compound  method  remark  d_min(adatom–Au) at the saddle point of the lowest-energy hopping path [Å]  Δz from the clean surface's topmost atom, at the saddle point of the hop with the lowest activation energy [Å]  QTAIM (Bader) charge at the saddle point of the lowest-barrier hop [e]  abs(μ_spin) on the adatom (Hirshfeld, easiest-hop saddle) [Bohr magnetons]
a single Cu adatom on Au(111)  r2SCAN+rVV10  -  2.44  1.72  0.31  0.00
single Ru adatom on 2 ML pseudomorphic Au/Ru(0001)  r2SCAN+rVV10  the added element's arrangement is assumed  2.67  2.01  0.47  2.79